DFT results

## bixbyite In2O3, substitutional Ca on the In site (Ca_In), charge +1, spin 1, on the In site with 6 O at a mean 2.18 Å, about Ci symmetry
PBEsol on HSE06 geometries results
remark: a lower, rearranged state exists
net spin on all the Ca atoms: -0.01 electrons
net spin on all the In atoms: -0.03 electrons
net spin on all the O atoms: 2.04 electrons